[transition-state theory with Eckart tunneling on PBE0-D3(BJ)//ωB97X-D3(BJ)] gas-phase abstraction Ru(acac)3 + OH → Ru(CH3C(O)CHC(CH2)O)(acac)2 + H2O, acac: acetylacetonate (remark: not checked against measurements; overstated, as the saddle lies below the reactants): log10 of the high-pressure-limit rate constant (cm³ molecule⁻¹ s⁻¹) at 100 °C = -10.6, log10 of the high-pressure-limit rate constant (cm³ molecule⁻¹ s⁻¹) at 200 °C = -11.2, log10 of the high-pressure-limit rate constant (cm³ molecule⁻¹ s⁻¹) at 300 °C = -11.6, log10 of the high-pressure-limit rate constant (cm³ molecule⁻¹ s⁻¹) at 400 °C = -11.8
[r2SCAN+rVV10] adsorbate-free amorphous Al2O3, ligand transfer O* + NbCl5 → O-NbCl4* + Cl*, which hands Cl to a top Al atom (originally bonded to 3 O), 1.11 nm² cell (remark: not checked against measurements; a halogen has also taken the site of a surface O; one patch of a glass that a learned potential made): energy change of reaction from isolated reactants to product, best site found = -3.10 eV